Relaxed structures from a DFT study of GaP (F-43m); in shear on (111) along [11-2]

They can include metastable forms, forms that only their symmetry keeps from distorting, and reference structures, such as a clean host or a free molecule. Many lattices were held, and may come from another functional.

The crystal (GaP), relaxed in r2SCAN with its shear strain held at 1.4% and its other strains free:
{"group": "Cm", "cell": {"a": 6.648, "b": 3.862, "c": 3.879, "beta": 125.53}, "sites": [["Ga", "2a", 0.4997, 0.5, 0.9995], ["P", "2a", 0.2503, 0.5, 0.2505]]}

The crystal (GaP), relaxed in r2SCAN with its shear strain held at 3.5% and its other strains free:
{"group": "Cm", "cell": {"a": 6.605, "b": 3.873, "c": 3.914, "beta": 125.97}, "sites": [["Ga", "2a", 0.4993, 0.5, 0.9987], ["P", "2a", 0.2507, 0.5, 0.2513]]}

The crystal (GaP), relaxed in r2SCAN with its shear strain held at 7% and its other strains free:
{"group": "Cm", "cell": {"a": 6.541, "b": 3.891, "c": 3.974, "beta": 126.8}, "sites": [["Ga", "2a", 0.4985, 0.5, 0.9976], ["P", "2a", 0.2515, 0.5, 0.2524]]}

The crystal (GaP), relaxed in r2SCAN with its shear strain held at 10.5% and its other strains free:
{"group": "Cm", "cell": {"a": 6.485, "b": 3.91, "c": 4.034, "beta": 127.74}, "sites": [["Ga", "2a", 0.4977, 0.5, 0.9967], ["P", "2a", 0.2523, 0.5, 0.2533]]}

The crystal (GaP), relaxed in r2SCAN with its shear strain held at 14% and its other strains free:
{"group": "Cm", "cell": {"a": 6.435, "b": 3.929, "c": 4.095, "beta": 128.75}, "sites": [["Ga", "2a", 0.4969, 0.5, 0.9959], ["P", "2a", 0.2531, 0.5, 0.2541]]}

The crystal (GaP), relaxed in r2SCAN with its shear strain held at 17.5% and its other strains free:
{"group": "Cm", "cell": {"a": 6.394, "b": 3.948, "c": 4.156, "beta": 129.84}, "sites": [["Ga", "2a", 0.4959, 0.5, 0.9951], ["P", "2a", 0.2541, 0.5, 0.2549]]}

The crystal (GaP), relaxed in r2SCAN with its shear strain held at 21% and its other strains free:
{"group": "Cm", "cell": {"a": 6.355, "b": 3.967, "c": 4.217, "beta": 130.94}, "sites": [["Ga", "2a", 0.4949, 0.5, 0.9941], ["P", "2a", 0.2551, 0.5, 0.2559]]}

The crystal (GaP), relaxed in r2SCAN with its shear strain held at 24.5% and its other strains free:
{"group": "Cm", "cell": {"a": 6.322, "b": 3.987, "c": 4.278, "beta": 132.08}, "sites": [["Ga", "2a", 0.4938, 0.5, 0.9932], ["P", "2a", 0.2562, 0.5, 0.2568]]}

The crystal (GaP), relaxed in r2SCAN with its shear strain held at 28% and its other strains free:
{"group": "Cm", "cell": {"a": 6.293, "b": 4.004, "c": 4.338, "beta": 133.25}, "sites": [["Ga", "2a", 0.4924, 0.5, 0.9921], ["P", "2a", 0.2576, 0.5, 0.2579]]}

The crystal (GaP), relaxed in r2SCAN with its shear strain held at 31.5% and its other strains free:
{"group": "Cm", "cell": {"a": 6.268, "b": 4.019, "c": 4.397, "beta": 134.45}, "sites": [["Ga", "2a", 0.4906, 0.5, 0.9905], ["P", "2a", 0.2594, 0.5, 0.2595]]}

The crystal (GaP), relaxed in r2SCAN with its shear strain held at 35% and its other strains free:
{"group": "Cm", "cell": {"a": 6.231, "b": 4.032, "c": 4.367, "beta": 134.34}, "sites": [["Ga", "2a", 0.0002, 0, 0.0118], ["P", "2a", 0.4998, 0, 0.7382]]}

The crystal (GaP), relaxed in r2SCAN with its shear strain held at 38.5% and its other strains free:
{"group": "Cm", "cell": {"a": 6.185, "b": 4.047, "c": 4.26, "beta": 133.12}, "sites": [["Ga", "2a", 0.0005, 0, 0.0144], ["P", "2a", 0.4995, 0, 0.7356]]}

The crystal (GaP), relaxed in r2SCAN with its shear strain held at 45.5% and its other strains free:
{"group": "Cm", "cell": {"a": 6.101, "b": 4.066, "c": 4.051, "beta": 130.58}, "sites": [["Ga", "2a", 0.0013, 0, 0.0212], ["P", "2a", 0.4987, 0, 0.7288]]}

The crystal (GaP), relaxed in r2SCAN with its shear strain held at 49% and its other strains free:
{"group": "Cm", "cell": {"a": 6.075, "b": 4.057, "c": 3.96, "beta": 129.28}, "sites": [["Ga", "2a", 0.0021, 0, 0.0267], ["P", "2a", 0.4979, 0, 0.7233]]}

The crystal (GaP), relaxed in r2SCAN with its shear strain held at 52.5% and its other strains free:
{"group": "Cm", "cell": {"a": 6.055, "b": 4.04, "c": 3.873, "beta": 128.0}, "sites": [["Ga", "2a", 0.0026, 0, 0.0334], ["P", "2a", 0.4974, 0, 0.7166]]}

The crystal (GaP), relaxed in r2SCAN with its shear strain held at 42% and its other strains free:
{"group": "Cm", "cell": {"a": 6.142, "b": 4.056, "c": 4.156, "beta": 131.85}, "sites": [["Ga", "2a", 0.0009, 0, 0.0177], ["P", "2a", 0.4991, 0, 0.7323]]}

The crystal (GaP), relaxed in PBEsol with its shear strain held at 1.4% and its other strains free:
{"group": "Cm", "cell": {"a": 6.634, "b": 3.854, "c": 3.871, "beta": 125.54}, "sites": [["Ga", "2a", 0.4997, 0.5, 0.9994], ["P", "2a", 0.2503, 0.5, 0.2506]]}

The crystal (GaP), relaxed in PBEsol with its shear strain held at 3.5% and its other strains free:
{"group": "Cm", "cell": {"a": 6.592, "b": 3.865, "c": 3.906, "beta": 125.97}, "sites": [["Ga", "2a", 0.4992, 0.5, 0.9986], ["P", "2a", 0.2508, 0.5, 0.2514]]}

The crystal (GaP), relaxed in PBEsol with its shear strain held at 7% and its other strains free:
{"group": "Cm", "cell": {"a": 6.527, "b": 3.883, "c": 3.965, "beta": 126.81}, "sites": [["Ga", "2a", 0.4984, 0.5, 0.9975], ["P", "2a", 0.2516, 0.5, 0.2525]]}

The crystal (GaP), relaxed in PBEsol with its shear strain held at 10.5% and its other strains free:
{"group": "Cm", "cell": {"a": 6.47, "b": 3.903, "c": 4.025, "beta": 127.76}, "sites": [["Ga", "2a", 0.4977, 0.5, 0.9966], ["P", "2a", 0.2523, 0.5, 0.2534]]}

The crystal (GaP), relaxed in PBEsol with its shear strain held at 14% and its other strains free:
{"group": "Cm", "cell": {"a": 6.42, "b": 3.923, "c": 4.085, "beta": 128.76}, "sites": [["Ga", "2a", 0.4967, 0.5, 0.9956], ["P", "2a", 0.2533, 0.5, 0.2544]]}

The crystal (GaP), relaxed in PBEsol with its shear strain held at 17.5% and its other strains free:
{"group": "Cm", "cell": {"a": 6.376, "b": 3.944, "c": 4.145, "beta": 129.85}, "sites": [["Ga", "2a", 0.4958, 0.5, 0.9949], ["P", "2a", 0.2542, 0.5, 0.2551]]}

The crystal (GaP), relaxed in PBEsol with its shear strain held at 21% and its other strains free:
{"group": "Cm", "cell": {"a": 6.336, "b": 3.962, "c": 4.204, "beta": 130.97}, "sites": [["Ga", "2a", 0.4946, 0.5, 0.9938], ["P", "2a", 0.2554, 0.5, 0.2562]]}

The crystal (GaP), relaxed in PBEsol with its shear strain held at 24.5% and its other strains free:
{"group": "Cm", "cell": {"a": 6.298, "b": 3.98, "c": 4.262, "beta": 132.11}, "sites": [["Ga", "2a", 0.4931, 0.5, 0.9925], ["P", "2a", 0.2569, 0.5, 0.2575]]}

The crystal (GaP), relaxed in PBEsol with its shear strain held at 28% and its other strains free:
{"group": "Cm", "cell": {"a": 6.265, "b": 3.996, "c": 4.319, "beta": 133.29}, "sites": [["Ga", "2a", 0.4912, 0.5, 0.9908], ["P", "2a", 0.2588, 0.5, 0.2592]]}

The crystal (GaP), relaxed in PBEsol with its shear strain held at 35% and its other strains free:
{"group": "Cm", "cell": {"a": 6.193, "b": 4.03, "c": 4.337, "beta": 134.31}, "sites": [["Ga", "2a", 0.0002, 0, 0.0131], ["P", "2a", 0.4998, 0, 0.7369]]}

The crystal (GaP), relaxed in PBEsol with its shear strain held at 38.5% and its other strains free:
{"group": "Cm", "cell": {"a": 6.143, "b": 4.042, "c": 4.225, "beta": 133.08}, "sites": [["Ga", "2a", 0.0006, 0, 0.0164], ["P", "2a", 0.4994, 0, 0.7336]]}

The crystal (GaP), relaxed in PBEsol with its shear strain held at 31.5% and its other strains free:
{"group": "Cm", "cell": {"a": 6.235, "b": 4.013, "c": 4.376, "beta": 134.48}, "sites": [["Ga", "2a", 0.4893, 0.5, 0.9892], ["P", "2a", 0.2607, 0.5, 0.2608]]}

The crystal (GaP), relaxed in RPBE with its shear strain held at 1.4% and its other strains free:
{"group": "Cm", "cell": {"a": 6.773, "b": 3.935, "c": 3.952, "beta": 125.53}, "sites": [["Ga", "2a", 0.4997, 0.5, 0.9995], ["P", "2a", 0.2503, 0.5, 0.2505]]}

The crystal (GaP), relaxed in RPBE with its shear strain held at 3.5% and its other strains free:
{"group": "Cm", "cell": {"a": 6.73, "b": 3.945, "c": 3.988, "beta": 125.96}, "sites": [["Ga", "2a", 0.4993, 0.5, 0.9988], ["P", "2a", 0.2507, 0.5, 0.2512]]}

The crystal (GaP), relaxed in RPBE with its shear strain held at 7% and its other strains free:
{"group": "Cm", "cell": {"a": 6.666, "b": 3.962, "c": 4.05, "beta": 126.79}, "sites": [["Ga", "2a", 0.4986, 0.5, 0.9978], ["P", "2a", 0.2514, 0.5, 0.2522]]}

The crystal (GaP), relaxed in RPBE with its shear strain held at 10.5% and its other strains free:
{"group": "Cm", "cell": {"a": 6.608, "b": 3.981, "c": 4.111, "beta": 127.72}, "sites": [["Ga", "2a", 0.4978, 0.5, 0.9969], ["P", "2a", 0.2522, 0.5, 0.2531]]}

The crystal (GaP), relaxed in RPBE with its shear strain held at 14% and its other strains free:
{"group": "Cm", "cell": {"a": 6.559, "b": 4.0, "c": 4.174, "beta": 128.74}, "sites": [["Ga", "2a", 0.4971, 0.5, 0.9962], ["P", "2a", 0.2529, 0.5, 0.2538]]}

The crystal (GaP), relaxed in RPBE with its shear strain held at 17.5% and its other strains free:
{"group": "Cm", "cell": {"a": 6.517, "b": 4.019, "c": 4.237, "beta": 129.8}, "sites": [["Ga", "2a", 0.4961, 0.5, 0.9953], ["P", "2a", 0.2539, 0.5, 0.2547]]}

The crystal (GaP), relaxed in RPBE with its shear strain held at 21% and its other strains free:
{"group": "Cm", "cell": {"a": 6.48, "b": 4.038, "c": 4.3, "beta": 130.92}, "sites": [["Ga", "2a", 0.4951, 0.5, 0.9945], ["P", "2a", 0.2549, 0.5, 0.2555]]}

The crystal (GaP), relaxed in RPBE with its shear strain held at 24.5% and its other strains free:
{"group": "Cm", "cell": {"a": 6.447, "b": 4.056, "c": 4.362, "beta": 132.07}, "sites": [["Ga", "2a", 0.494, 0.5, 0.9936], ["P", "2a", 0.256, 0.5, 0.2564]]}

The crystal (GaP), relaxed in RPBE with its shear strain held at 28% and its other strains free:
{"group": "Cm", "cell": {"a": 6.42, "b": 4.072, "c": 4.424, "beta": 133.24}, "sites": [["Ga", "2a", 0.4926, 0.5, 0.9923], ["P", "2a", 0.2574, 0.5, 0.2577]]}

The crystal (GaP), relaxed in RPBE with its shear strain held at 31.5% and its other strains free:
{"group": "Cm", "cell": {"a": 6.395, "b": 4.087, "c": 4.485, "beta": 134.43}, "sites": [["Ga", "2a", 0.4907, 0.5, 0.9906], ["P", "2a", 0.2593, 0.5, 0.2594]]}

The crystal (GaP), relaxed in RPBE with its shear strain held at 38.5% and its other strains free:
{"group": "Cm", "cell": {"a": 6.308, "b": 4.112, "c": 4.345, "beta": 133.12}, "sites": [["Ga", "2a", 0.0005, 0, 0.0144], ["P", "2a", 0.4995, 0, 0.7356]]}

The crystal (GaP), relaxed in RPBE with its shear strain held at 42% and its other strains free:
{"group": "Cm", "cell": {"a": 6.266, "b": 4.117, "c": 4.241, "beta": 131.86}, "sites": [["Ga", "2a", 0.0009, 0, 0.0181], ["P", "2a", 0.4991, 0, 0.7319]]}

The crystal (GaP), relaxed in RPBE with its shear strain held at 45.5% and its other strains free:
{"group": "Cm", "cell": {"a": 6.225, "b": 4.118, "c": 4.138, "beta": 130.56}, "sites": [["Ga", "2a", 0.0016, 0, 0.0226], ["P", "2a", 0.4984, 0, 0.7274]]}

The crystal (GaP), relaxed in RPBE with its shear strain held at 35% and its other strains free:
{"group": "Cm", "cell": {"a": 6.356, "b": 4.101, "c": 4.455, "beta": 134.36}, "sites": [["Ga", "2a", 0.0002, 0, 0.0115], ["P", "2a", 0.4998, 0, 0.7385]]}
